Relaxed structures from a DFT study of these cases:
- C on O's site with added H near the interface of amorphous HfO2 on amorphous InGaZnO4
- C on O's site near the interface of amorphous HfO2 on amorphous InGaZnO4

They can include metastable forms and reference structures, such as a clean host or a free molecule. Learned potentials proposed many of the starting structures, and made any amorphous part.

A periodic cell (CGa20HHf40In20O159Zn20, charge +2, net moment 1 μB), relaxed in r2SCAN:
261
Lattice="11 0 0 0 11 0 0 0 26.3517" pbc="T T T"
O 7.867 1.026 0.036
O 6.045 8.418 0.191
In 1.776 9.39 0.203
O 4.533 5.67 0.398
O 5.142 0.112 0.469
Ga 0.966 4.42 0.729
In 9.432 2.268 0.806
O 3.432 8.272 0.752
O 10.501 5.728 0.942
Zn 5.218 2.057 0.98
O 0.286 8.092 1.132
O 7.697 9.792 1.536
O 7.236 5.577 1.744
Zn 7.036 7.688 1.767
In 9.747 9.654 1.848
In 1.971 1.129 1.897
O 1.961 5.527 1.947
In 4.794 9.614 1.857
O 0.777 10.426 1.859
Zn 7.271 0.66 1.967
O 1.03 3.049 2.147
In 3.81 6.575 2.087
O 6.714 2.581 2.155
O 3.729 2.21 2.273
Ga 9.054 5.61 2.254
Ga 0.657 6.799 2.393
O 8.897 7.553 2.368
O 9.329 3.752 2.551
O 9.194 1.024 2.72
Zn 6.163 4.29 2.789
Zn 2.839 3.833 2.898
O 5.324 7.803 2.957
O 3.186 10.501 2.97
O 5.912 10.982 3.216
O 1.866 7.883 3.349
O 4.456 4.908 3.39
O 10.517 5.959 3.625
Ga 1.464 9.853 3.633
Zn 8.154 2.581 3.656
Zn 4.288 0.984 3.792
In 0.07 3.89 3.873
O 10.369 9.517 3.946
O 1.222 0.779 4.189
In 9.23 7.683 4.544
In 10.111 0.546 4.681
O 7.769 6.085 4.659
Ga 6.81 10.422 4.716
O 1.891 4.278 4.825
O 7.406 8.743 4.847
O 6.827 3.305 4.873
In 5.855 7.288 4.97
O 10.03 2.688 5.215
Ga 2.139 7.625 5.166
O 3.833 2.193 5.345
In 3.961 4.434 5.441
O 3.646 6.728 5.434
O 8.077 0.563 5.48
O 1.821 9.402 5.505
O 5.373 0.005 5.739
Zn 5.692 2.017 5.904
Ga 7.325 4.779 5.87
In 2.131 0.816 6.131
O 5.663 5.472 6.242
O 0.808 6.705 6.163
C 10.563 7.247 6.411
Zn 0.052 9.207 6.633
O 0.047 0.147 6.659
Zn 1.55 4.701 6.853
O 5.364 8.249 6.874
Ga 10.475 2.8 7.012
Ga 4.961 9.98 7.203
O 1.302 2.368 7.348
Ga 7.798 0.678 7.358
Zn 4.306 6.652 7.354
O 3.343 4.735 7.499
O 8.249 4.763 7.457
O 6.527 2.124 7.62
O 10.843 4.488 7.596
O 3.28 10.676 7.631
Ga 9.706 5.953 7.664
H 6.716 7.281 7.886
O 9.186 1.945 8.021
O 8.864 10.233 7.97
O 6.3 10.622 8.352
O 7.375 7.174 8.6
O 0.694 9.091 8.595
In 10.487 0.254 8.799
In 7.663 3.382 8.96
Zn 1.937 2.294 9.146
Ga 2.338 9.93 9.062
Zn 5.361 1.343 9.164
O 4.401 6.488 9.242
In 7.667 9.14 9.215
Ga 4.034 4.554 9.329
O 10.142 6.504 9.415
O 3.849 2.683 9.471
O 1.44 0.381 9.725
O 5.972 4.494 9.986
Ga 10.907 8.123 9.981
O 3.49 8.855 9.983
O 2.485 5.245 10.346
O 6.856 1.923 10.35
In 6.239 6.585 10.446
Ga 3.055 7.041 10.594
O 9.358 8.988 10.574
O 4.54 0.378 10.674
O 9.883 0.996 10.653
O 8.72 3.909 10.752
O 6.366 8.778 10.814
Ga 9.512 5.585 10.881
O 1.48 2.572 11.041
O 1.337 7.79 11.096
Ga 4.753 9.643 11.134
In 8.044 0.644 11.428
Zn 0.607 0.669 11.624
In 3.503 1.879 11.574
O 8.082 6.494 11.58
Zn 6.758 3.459 11.702
Ga 1.715 4.282 11.767
O 10.915 4.996 11.922
O 4.525 6.763 11.857
O 3.579 3.811 12.322
In 9.728 3.132 12.543
In 8.668 8.446 12.542
O 0.303 9.94 12.568
Ga 4.485 5.263 12.895
O 4.383 9.491 12.894
O 7.814 2.133 12.951
Ga 1.044 8.285 12.962
O 7.825 10.418 13.027
O 2.651 0.954 13.244
O 6.216 4.586 13.181
O 10.793 1.567 13.3
O 10.399 7.416 13.332
O 2.003 6.659 13.454
O 1.242 3.903 13.64
Zn 5.68 8.403 13.674
Zn 7.751 5.817 13.773
O 7.335 7.668 13.89
O 9.355 4.582 14.029
Zn 10.395 10.695 14.021
Hf 0.222 5.673 14.152
Zn 3.244 10.305 14.199
Hf 1.504 2.094 14.485
Hf 7.421 0.928 14.679
O 4.269 5.532 14.728
O 1.862 8.842 14.722
O 5.675 2.237 15.093
Hf 2.996 7.121 15.275
Hf 5.654 4.222 15.413
O 4.722 8.216 15.381
O 9.026 10.871 15.355
O 0.723 0.294 15.532
O 8.47 2.339 15.742
O 7.324 5.203 15.734
O 2.937 2.616 15.847
O 1.653 5.644 15.837
O 6.102 10.801 15.765
O 0.172 2.771 15.946
O 10.203 5.997 15.921
O 3.353 10.729 16.086
Hf 9.173 4.261 16.23
Hf 10.045 1.16 16.58
Hf 4.54 1.25 16.551
Hf 1.319 9.71 16.747
Hf 5.853 9.03 16.846
O 7.524 8.021 16.951
O 2.409 7.842 17.141
O 10.812 8.242 17.142
O 5.362 4.263 17.343
Hf 1.781 3.343 17.483
Hf 0.61 6.394 17.458
O 10.888 4.324 17.656
O 10.492 10.594 17.828
O 8.312 4.602 18.003
O 5.098 7.4 17.953
O 5.874 1.463 18.051
Hf 6.768 6.098 18.147
Hf 9.053 8.739 18.153
O 9.361 1.981 18.307
O 3.48 2.254 18.268
O 2.251 10.245 18.377
O 2.12 5.13 18.56
O 5.099 9.928 18.562
O 7.965 10.386 18.567
O 1.039 1.974 18.668
Hf 3.554 8.486 19.035
Hf 5.224 3.209 19.154
O 8.14 7.165 19.207
Hf 9.851 3.788 19.328
O 10.615 6.104 19.337
Hf 9.681 0.427 19.644
Hf 2.566 0.836 19.687
O 5.862 5.274 19.704
O 1.687 7.757 19.703
Hf 6.324 0.256 19.762
O 10.002 8.892 19.989
O 6.855 2.491 20.162
O 4.566 1.275 20.383
Hf 1.415 5.752 20.389
O 0.511 0.167 20.626
O 8.675 4.787 20.585
O 3.001 9.919 20.633
O 0.453 4.021 20.747
O 4.289 7.597 20.68
O 9.688 2.208 20.787
O 4.153 3.837 20.777
O 8.128 0.162 20.927
Hf 9.296 6.716 20.916
Hf 0.815 9.115 21.052
O 2.273 1.987 21.385
O 5.996 9.934 21.466
Hf 4.711 5.712 21.572
Hf 7.547 3.53 21.724
O 0.202 7.023 21.768
Hf 0.389 2.234 21.881
O 7.92 7.845 21.859
O 2.584 5.925 22.004
Hf 4.125 2.332 22.302
O 6.554 5.215 22.275
Hf 4.192 9.232 22.26
Hf 7.9 9.794 22.403
O 2.106 8.687 22.622
O 10.088 9.556 22.585
O 4.034 0.225 22.845
O 6.161 2.399 22.852
O 9.018 5.696 22.898
O 5.102 7.41 23.115
O 4.196 4.294 23.194
O 8.679 2.953 23.305
O 0.633 0.833 23.475
O 0.386 3.406 23.545
Hf 7.305 6.727 23.543
Hf 1.583 6.957 23.456
O 8.518 0.122 24.002
O 7.264 8.74 24.148
O 3.246 2.14 24.274
Hf 9.714 4.454 24.364
Hf 10.402 10.451 24.362
O 6.13 0.279 24.558
Hf 7.258 2.014 24.58
O 0.142 6.046 24.626
O 3.949 9.284 24.57
O 3.005 6.354 24.745
Hf 4.136 0.274 24.864
O 5.963 5.838 24.85
O 0.642 8.673 24.893
Hf 1.205 2.11 25.015
Hf 4.067 4.331 25.149
O 8.549 6.341 25.31
Hf 4.649 7.432 25.277
O 5.573 2.985 25.644
O 8.267 3.607 25.689
Hf 7.279 10.006 25.785
O 10.764 0.891 25.932
Hf 10.213 7.332 25.868
O 9.326 9.277 25.902
O 10.803 3.431 26.002
O 2.326 3.7 26.036
O 2.387 0.445 26.136
Zn 6.997 5.008 26.259

A periodic cell (CGa20HHf40In20O159Zn20, charge +3), relaxed in r2SCAN:
261
Lattice="11 0 0 0 11 0 0 0 26.3517" pbc="T T T"
O 7.864 1.04 0.033
O 6.023 8.443 0.187
In 1.787 9.402 0.18
O 4.54 5.665 0.398
O 5.138 0.134 0.469
Ga 0.975 4.427 0.749
In 9.432 2.283 0.791
O 3.425 8.278 0.766
Zn 5.216 2.075 0.968
O 10.526 5.745 0.961
O 0.287 8.126 1.135
O 7.689 9.81 1.537
O 7.211 5.553 1.744
Zn 7 7.653 1.698
In 9.751 9.729 1.773
In 1.973 1.157 1.872
In 4.797 9.623 1.85
O 0.781 10.45 1.861
Zn 7.259 0.675 1.952
O 1.956 5.544 1.98
In 3.814 6.578 2.073
O 6.722 2.589 2.157
O 1.027 3.071 2.182
Ga 9.042 5.61 2.191
O 3.729 2.232 2.267
O 8.865 7.542 2.256
Ga 0.656 6.83 2.388
O 9.342 3.79 2.578
O 9.203 1.04 2.696
Zn 6.137 4.278 2.798
Zn 2.827 3.836 2.922
O 5.325 7.803 2.964
O 3.191 10.519 2.968
O 5.895 0.009 3.206
O 4.444 4.922 3.398
O 1.867 7.91 3.358
Ga 1.481 9.874 3.607
Zn 8.154 2.603 3.651
O 10.502 6.061 3.666
Zn 4.281 1.013 3.781
In 0.061 3.955 3.901
O 10.33 9.509 3.927
O 1.216 0.772 4.189
In 9.159 7.763 4.375
In 10.106 0.57 4.644
Ga 6.794 10.47 4.7
O 7.847 6.16 4.767
O 7.39 8.791 4.836
O 6.823 3.35 4.864
O 1.881 4.292 4.863
In 5.858 7.327 4.982
O 10.025 2.694 5.202
Ga 2.186 7.675 5.156
O 3.825 2.217 5.337
In 3.973 4.473 5.435
O 8.074 0.593 5.46
O 3.641 6.742 5.475
O 1.783 9.418 5.505
O 5.366 0.032 5.744
Zn 5.677 2.051 5.912
Ga 7.34 4.795 5.886
In 2.135 0.801 6.12
O 5.686 5.519 6.225
O 0.802 6.729 6.218
C 10.68 7.233 6.517
O 0.02 0.187 6.648
Zn 10.984 9.263 6.584
O 5.366 8.268 6.877
Ga 10.45 2.736 7.003
Zn 1.637 4.414 6.952
Ga 4.962 9.995 7.202
Ga 7.786 0.661 7.341
O 1.313 2.348 7.362
Zn 4.332 6.663 7.383
O 10.854 4.444 7.521
O 3.414 4.698 7.506
O 8.256 4.723 7.473
O 6.524 2.123 7.617
O 3.265 10.661 7.618
Ga 9.711 5.878 7.71
H 6.797 7.147 7.88
O 8.864 10.179 7.905
O 9.17 1.909 8.035
O 6.317 10.624 8.342
O 0.676 9.006 8.527
O 7.435 7.114 8.612
In 10.436 0.206 8.822
In 7.649 3.352 8.986
Ga 2.314 9.874 9.028
Zn 5.355 1.327 9.166
Zn 1.959 2.195 9.172
In 7.658 9.106 9.18
O 4.418 6.457 9.253
Ga 4.056 4.521 9.352
O 10.181 6.45 9.425
O 3.851 2.651 9.475
O 1.389 0.305 9.7
O 3.481 8.816 9.946
O 5.978 4.47 9.999
Ga 10.911 8.094 9.978
O 2.481 5.212 10.331
O 6.832 1.9 10.369
In 6.249 6.563 10.47
O 9.362 8.974 10.531
O 4.504 0.337 10.642
Ga 3.053 7.008 10.593
O 9.86 0.976 10.664
O 8.716 3.887 10.762
O 6.356 8.757 10.774
Ga 9.521 5.557 10.904
O 1.499 2.507 11.052
O 1.343 7.786 11.088
Ga 4.737 9.606 11.112
In 8.02 0.622 11.444
Zn 0.59 0.642 11.634
In 3.53 1.843 11.603
O 8.1 6.493 11.572
Zn 6.752 3.442 11.727
Ga 1.724 4.234 11.757
O 10.929 4.949 11.918
O 4.518 6.743 11.853
O 3.603 3.794 12.293
In 8.701 8.44 12.537
In 9.719 3.107 12.56
O 0.257 9.908 12.566
Ga 4.481 5.252 12.905
O 4.397 9.478 12.879
O 7.803 2.115 12.96
Ga 1.046 8.27 12.966
O 7.826 10.392 13.034
O 6.22 4.591 13.186
O 2.66 0.926 13.258
O 10.795 1.547 13.305
O 10.41 7.376 13.307
O 2.014 6.645 13.449
O 1.269 3.878 13.635
Zn 5.707 8.418 13.679
Zn 7.763 5.816 13.79
O 7.355 7.666 13.875
O 9.362 4.57 14.028
Zn 10.387 10.681 14.036
Hf 0.242 5.645 14.149
Zn 3.265 10.277 14.206
Hf 1.51 2.07 14.495
Hf 7.419 0.925 14.697
O 4.268 5.519 14.734
O 1.863 8.833 14.711
O 5.674 2.235 15.104
Hf 3.001 7.116 15.275
Hf 5.661 4.22 15.422
O 4.728 8.214 15.371
O 9.02 10.867 15.371
O 0.718 0.284 15.534
O 8.47 2.339 15.746
O 7.332 5.204 15.734
O 1.662 5.634 15.837
O 6.094 10.798 15.766
O 2.939 2.604 15.851
O 0.176 2.768 15.944
O 10.212 5.992 15.909
O 3.349 10.717 16.09
Hf 9.177 4.261 16.235
Hf 4.535 1.243 16.558
Hf 10.045 1.161 16.588
Hf 5.851 9.027 16.849
Hf 1.321 9.708 16.752
O 7.524 8.024 16.952
O 2.408 7.843 17.137
O 10.81 8.243 17.14
O 5.37 4.279 17.35
Hf 1.783 3.347 17.482
Hf 0.608 6.394 17.452
O 10.888 4.327 17.654
O 10.493 10.597 17.837
O 8.316 4.611 18.006
O 5.094 7.405 17.954
O 5.876 1.472 18.052
Hf 6.771 6.103 18.15
Hf 9.053 8.748 18.153
O 9.362 1.99 18.31
O 3.481 2.259 18.27
O 2.248 10.25 18.381
O 2.122 5.134 18.558
O 5.097 9.938 18.56
O 7.965 10.394 18.57
O 1.039 1.981 18.671
Hf 3.555 8.494 19.034
Hf 5.225 3.218 19.154
O 8.14 7.175 19.209
Hf 9.852 3.8 19.331
O 10.619 6.109 19.336
Hf 9.68 0.439 19.647
Hf 2.562 0.846 19.689
O 5.867 5.284 19.713
O 1.691 7.764 19.704
Hf 6.323 0.267 19.759
O 10.003 8.888 19.994
O 6.854 2.505 20.165
O 4.565 1.286 20.387
Hf 1.419 5.759 20.384
O 0.51 0.176 20.63
O 8.681 4.804 20.591
O 2.997 9.927 20.635
O 4.293 7.611 20.683
O 9.688 2.22 20.789
O 4.152 3.849 20.775
O 0.455 4.031 20.752
O 8.125 0.173 20.928
Hf 9.298 6.737 20.913
Hf 0.82 9.123 21.046
O 2.272 1.997 21.391
O 5.991 9.947 21.47
Hf 4.715 5.724 21.568
Hf 7.545 3.551 21.721
O 0.205 7.033 21.77
Hf 0.387 2.251 21.881
O 7.916 7.857 21.864
O 2.587 5.936 22.002
Hf 4.126 2.346 22.295
O 6.556 5.234 22.283
Hf 4.186 9.244 22.255
Hf 7.891 9.805 22.399
O 2.103 8.697 22.625
O 10.08 9.57 22.586
O 4.024 0.238 22.848
O 6.162 2.415 22.859
O 9.023 5.716 22.905
O 5.09 7.432 23.122
O 4.196 4.306 23.187
O 8.684 2.975 23.302
Hf 1.58 6.963 23.445
O 0.635 0.849 23.482
O 0.389 3.422 23.554
Hf 7.314 6.739 23.553
O 8.511 0.148 24
O 7.266 8.757 24.155
O 3.26 2.17 24.292
Hf 10.401 10.467 24.348
Hf 9.715 4.479 24.367
O 6.122 0.301 24.559
Hf 7.275 2.023 24.563
O 0.146 6.064 24.639
O 3.926 9.297 24.588
O 3 6.35 24.751
Hf 4.13 0.287 24.859
O 5.967 5.863 24.852
O 0.632 8.693 24.891
Hf 1.2 2.13 25.016
Hf 4.046 4.337 25.136
O 8.558 6.354 25.321
Hf 4.64 7.439 25.261
O 5.599 3.047 25.666
O 8.277 3.615 25.693
Hf 7.268 10.028 25.78
O 10.763 0.908 25.944
Hf 10.21 7.351 25.871
O 9.325 9.308 25.903
O 10.809 3.452 26.015
O 2.383 0.459 26.137
O 2.328 3.698 26.063
Zn 6.907 4.926 26.265

A periodic cell (CGa20HHf40In20O159Zn20, charge +3), relaxed in r2SCAN:
261
Lattice="11 0 0 0 11 0 0 0 26.3517" pbc="T T T"
O 7.904 1.049 0.081
O 6.059 8.425 0.084
In 1.713 9.358 0.228
O 4.385 5.721 0.433
O 5.224 0.145 0.486
Ga 0.861 4.369 0.71
O 3.431 8.319 0.673
O 10.354 5.596 0.821
In 9.579 2.137 0.896
Zn 5.261 2.078 1.003
O 0.174 7.984 1.158
O 7.619 9.75 1.544
O 7.22 5.467 1.586
Zn 7.01 7.516 1.559
In 4.927 9.603 1.806
In 1.925 1.106 1.879
In 9.693 9.53 1.918
O 0.782 10.299 1.908
O 0.733 2.862 1.971
O 1.84 5.426 1.965
Zn 7.289 0.609 2.071
In 3.617 6.664 2.126
O 3.68 2.248 2.192
Ga 9.011 5.47 2.172
O 6.581 2.452 2.432
O 8.776 7.443 2.413
Ga 0.66 6.812 2.51
O 9.313 0.734 2.564
O 9.19 3.607 2.639
O 5.348 7.76 2.724
O 3.314 10.564 2.773
Zn 2.984 3.874 2.864
Zn 6.239 4.327 2.861
O 1.991 7.878 3.185
O 5.904 10.862 3.434
O 4.539 5.002 3.491
Ga 1.823 9.721 3.483
O 10.474 5.862 3.58
Zn 4.371 1.074 3.683
In 0.096 3.816 3.785
Zn 8.032 2.48 3.889
O 1.263 0.671 4.068
O 10.235 9.242 4.139
O 7.441 5.702 4.341
In 10.199 0.491 4.495
O 1.997 4.026 4.54
In 5.742 7.02 4.614
In 8.979 7.386 4.58
Ga 6.86 10.304 4.88
O 3.664 6.897 5.038
O 7.186 8.526 5.014
O 8.174 0.658 5.181
O 10.132 2.614 5.172
O 6.682 3.091 5.171
O 3.761 1.817 5.377
O 2.226 9.591 5.383
In 3.607 4.842 5.539
Zn 0.216 9.002 5.803
Ga 7.119 4.686 5.883
In 2.088 0.75 6.075
Ga 3.187 8.241 6.096
Zn 5.378 2.102 6.248
O 6.01 0.089 6.371
O 5.597 5.617 6.368
O 0.055 10.83 6.399
Ga 9.631 5.991 6.772
Ga 10.535 2.98 6.934
O 4.772 8.584 6.937
Ga 7.73 0.943 7.061
O 0.035 4.726 7.126
C 0.687 7.648 7.141
O 8.332 4.721 7.256
O 1.956 7.444 7.389
O 3.21 4.542 7.542
O 0.958 1.929 7.622
Zn 5.729 7.048 7.698
Ga 5.033 10.233 7.674
O 8.474 10.368 7.711
O 3.303 10.934 7.778
O 9.201 2.041 7.864
O 6.512 2.207 7.855
O 10.906 7.082 7.968
Zn 1.544 5.314 8.187
In 10.345 0.251 8.292
H 1.054 8.819 8.567
O 7.331 7.322 8.701
In 7.858 3.575 9.035
Zn 1.96 2.488 9.125
Ga 4.259 4.678 9.116
O 0.916 9.637 9.054
O 4.536 6.626 9.228
O 5.957 10.569 9.226
In 7.875 9.212 9.331
Ga 2.663 10.361 9.4
Zn 5.605 1.637 9.519
O 3.848 2.864 9.578
O 6.077 4.576 9.712
O 2.405 5.58 9.945
O 9.53 4.264 10.115
O 3.803 9.156 10.118
O 9.674 10.498 10.145
O 1.988 0.743 10.309
In 6.351 6.601 10.5
Ga 3.267 7.323 10.512
O 9.653 7.808 10.481
O 7.455 2.115 10.555
Ga 9.679 5.973 10.749
Ga 10.987 9.047 10.707
O 1.167 3.094 10.861
O 1.581 7.938 11.134
O 6.689 8.786 11.076
Ga 5.223 10.047 11.098
O 4.986 0.998 11.284
Ga 1.746 4.757 11.459
In 8.437 0.605 11.626
In 3.241 2.107 11.575
O 8.051 6.062 11.661
Zn 0.79 0.622 11.845
O 0.086 5.455 11.921
O 4.587 6.798 11.9
Zn 6.324 2.667 12.092
In 10.269 3.422 12.113
O 3.308 4.111 12.201
O 0.377 9.793 12.37
O 10.164 1.425 12.479
In 8.543 7.943 12.666
O 4.605 9.731 12.83
O 8.601 9.928 12.753
Ga 4.432 5.291 12.958
Ga 1.17 8.14 13.007
O 2.248 1.096 13.122
O 7.111 1.289 13.159
O 5.957 4.201 13.172
O 2.071 6.508 13.49
O 10.473 7.449 13.536
Zn 5.505 8.22 13.494
Zn 7.618 5.38 13.609
O 0.917 3.633 13.711
O 9.372 4.435 13.84
O 7.038 7.246 13.843
Zn 9.983 10.335 13.93
Zn 3.221 10.407 13.906
Hf 0.223 5.574 14.201
O 1.982 8.84 14.598
Hf 1.254 1.923 14.782
O 4.26 5.511 14.798
Hf 6.853 0.895 15.044
O 0.165 0.033 15.218
Hf 2.998 7.141 15.328
O 4.715 8.185 15.323
O 5.141 2.18 15.361
O 8.408 10.677 15.371
Hf 5.535 4.133 15.521
O 2.68 0.214 15.578
O 7.302 4.932 15.559
O 10.549 2.455 15.77
O 7.973 2.238 15.946
O 1.616 5.696 15.866
O 10.111 5.847 15.9
O 5.476 10.701 16.019
O 2.496 2.699 16.122
Hf 9.096 4.034 16.128
Hf 9.58 0.799 16.568
Hf 1.38 9.882 16.644
Hf 4.101 1.11 16.831
Hf 5.86 8.843 16.861
O 7.519 7.813 16.993
O 10.749 8.291 17.035
O 2.383 8.043 17.126
Hf 0.472 6.411 17.389
O 5.404 4.334 17.456
O 10.911 4.231 17.608
Hf 1.807 3.491 17.844
O 0.008 10.867 17.777
O 8.316 4.562 17.925
O 5.015 7.314 17.904
O 2.799 10.67 18.03
O 5.729 1.391 18.13
O 8.443 10.428 18.098
Hf 6.78 6.018 18.209
Hf 9.09 8.558 18.179
O 9.325 1.906 18.285
O 3.457 2.376 18.466
O 2.097 5.354 18.599
O 5.355 9.737 18.697
O 1.001 2.187 19.056
Hf 3.596 8.493 19.073
Hf 5.276 3.223 19.242
O 10.53 6.287 19.239
Hf 9.821 3.637 19.261
O 8.059 7.16 19.333
Hf 9.819 0.358 19.597
O 1.678 7.895 19.717
Hf 6.232 0.264 19.828
Hf 2.557 0.883 19.835
O 5.857 5.293 19.784
O 10.074 9.135 19.87
O 6.873 2.494 20.236
Hf 1.319 5.912 20.403
O 4.577 1.269 20.499
O 8.624 4.693 20.469
O 0.648 0.175 20.643
O 3.03 9.956 20.559
O 0.327 4.18 20.741
O 4.282 7.597 20.686
O 8.117 10.983 20.684
O 9.718 2.117 20.771
O 4.192 3.83 20.84
Hf 9.228 6.556 20.956
Hf 0.78 9.165 21.108
O 2.308 2.079 21.499
Hf 4.668 5.719 21.621
O 5.99 9.965 21.563
O 0.115 7.08 21.749
Hf 7.565 3.584 21.801
Hf 0.395 2.338 21.87
O 7.995 7.825 21.896
O 2.524 5.957 21.984
O 6.51 5.238 22.31
Hf 4.184 9.248 22.313
Hf 4.153 2.37 22.401
Hf 7.924 9.783 22.371
O 10.116 9.603 22.538
O 2.107 8.703 22.616
O 8.922 5.54 22.831
O 3.993 0.244 22.887
O 6.193 2.454 22.926
O 5.088 7.425 23.119
O 4.149 4.33 23.241
O 8.769 2.872 23.268
O 0.594 0.873 23.44
O 0.445 3.459 23.532
Hf 1.545 6.976 23.477
Hf 7.249 6.749 23.579
O 8.531 0.138 23.983
O 7.282 8.787 24.103
O 3.308 2.16 24.366
Hf 9.713 4.416 24.369
Hf 10.41 10.456 24.366
O 3.966 9.289 24.532
O 6.14 0.315 24.577
Hf 7.356 1.983 24.585
O 0.088 6.045 24.575
O 2.944 6.359 24.723
Hf 4.149 0.262 24.908
O 5.896 5.87 24.888
O 0.621 8.647 24.885
Hf 1.221 2.082 24.995
Hf 3.998 4.356 25.207
O 8.508 6.389 25.219
Hf 4.584 7.436 25.314
O 8.259 3.603 25.611
O 5.591 3.104 25.749
Hf 10.162 7.301 25.849
Hf 7.294 10.025 25.784
O 10.838 0.792 25.925
O 10.756 3.324 25.919
O 9.314 9.274 25.907
O 2.254 3.714 26.032
O 2.397 0.409 26.138
Zn 6.842 4.797 26.192
